Calculations on Fe₂AsP (space group Pmc2₁) with DFT-r2SCAN yield an elastic stiffness constant C44 of 119 GPa, an elastic stiffness constant C55 of 134 GPa and an elastic stiffness constant C66 of 123 GPa. With DFT-r2SCAN, we obtain for Sr4MgTi3O12 (space group Im-3m) a Bader volume averaged over Sr sites of 15.8 Å³, a Bader volume averaged over Mg sites of 4.3 Å³, a Bader volume averaged over Ti sites of 6.6 Å³ and a Bader volume averaged over O sites of 13.0 Å³. Calculations on LiZnGe (space group P-6m2) with DFT-r2SCAN yield a L* (CIELAB colour) of 76, an a* coordinate in CIELAB color space of 1, a CIELAB b* (+ yellow, − blue) of -4 and a chroma C* of 4. With DFT-r2SCAN, we obtain for Ba₂Zr₂O₅ (space group P4/mmm) a wavelength at the reflectance minimum of 520 nm and a minimum reflectance of the dip of 10 %.